{"formula": "rhombohedral Ni2AuSn4", "sg": "R-3m", "xc": "r²SCAN", "cell volume per atom [Å³/atom]": 19.7}
{"formula": "TaAu", "case": "(101) film, about 8 Å thick ({221} on the underlying cubic axes), with Cu for the outermost Au", "xc": "PBEsol", "work function [eV]": 4.36}
{"formula": "Zr4NbC4", "sg": "I4/m", "case": "(001) surface, 9.3 Å film", "xc": "HSE12s", "remark": "doubtful: it includes the strain energy of another functional's geometry", "E_surf [J/m²]": 1.75}
{"formula": "Z-phase NbCrN", "case": "Pb incorporated on the Nb sublattice (Pb(Nb)), 1/8 substitution", "xc": "HSE06", "average DOS within approximately ±0.4 eV of the Fermi level [states/eV per atom]": 0.286}
{"formula": "(10-10) rhombohedral Ca4Mg3 surface", "sg": "R-3", "case": "8.6 Å thick", "xc": "BEEF-vdW", "average DOS within approximately ±0.2 eV of the Fermi level [states/eV per atom]": 1.023}
{"formula": "monoclinic NaGeSbO5", "sg": "C2/c", "case": "Al incorporated on the Ge sublattice (Al(Ge)), 1/6 substitution", "xc": "optB88-vdW", "total magnetic moment per cell [Bohr magnetons]": 0.988, "max. atomic spin moment ms [Bohr magnetons]": 0.137}
{"formula": "rhombohedral In7GaP4As4", "sg": "R3m", "case": "neutral interstitial P (P(i)), vs. pure elements, 48 atoms/cell", "xc": "r²SCAN+D3(BJ)", "formation energy [eV]": 2.64}
{"formula": "Ca2MgRuO6", "sg": "C2/m", "case": "Sr substituting for Mg, 1 in 4", "xc": "HSE06", "average DOS within approximately ±0.4 eV of the Fermi level [states/eV per atom]": 0.031, "spin polarisation near the Fermi level [%]": 97.04, "total magnetic moment per cell [Bohr magnetons]": 8, "max. atomic spin moment ms [Bohr magnetons]": 1.206}
{"formula": "HfMo2Ga2", "case": "thin (100)-oriented layer, thickness: approx. 10 Å, indexing: ordered cell, substitution: Al for outermost Ga", "xc": "BEEF-vdW", "average DOS within approximately ±0.2 eV of the Fermi level [states/eV per atom]": 0.727}
{"formula": "(11-20) rhombohedral Ru3Ir3Co surface", "sg": "R3m", "case": "5.3 Å thick", "xc": "r²SCAN", "remark": "doubtful", "calculated bandgap [eV]": 0.00}
{"formula": "monoclinic Cu2ZnSnO4", "sg": "C2/m", "case": "neutral Sn vacancy (V(Sn)), vs. pure elements, 32 atoms/cell", "xc": "PBEsol", "formation energy [eV]": 6.36}
{"formula": "tetragonal WRh3Al2", "sg": "P4/mmm", "xc": "HSE06", "cell volume per atom [Å³/atom]": 13.5}
{"formula": "(010) orthorhombic LaYNiCu surface", "sg": "Amm2", "case": "7.5 Å thick", "xc": "HSE06", "remark": "doubtful: it includes the strain energy of another functional's geometry", "E_surf [J/m²]": 1.03}
{"formula": "tetragonal Ba3Zr2O6", "sg": "I4/mmm", "case": "neutral interstitial O (O(i)), 33-atom host supercell", "xc": "r²SCAN", "remark": "doubtful: the average over energy may be far from the value at the Fermi level itself, and can even change the other way", "average DOS within approximately ±0.4 eV of the Fermi level [states/eV per atom]": 0.148}
{"formula": "(100) orthorhombic TiPt5 surface", "sg": "Cmmm", "case": "9.7 Å thick", "xc": "HISS", "average DOS within approximately ±0.2 eV of the Fermi level [states/eV per atom]": 0.513}
{"formula": "LiCuGa2Se4", "sg": "I-42m", "xc": "PET-MAD-S 1.6 (machine-learned potential)", "cell volume per atom [Å³/atom]": 22.4}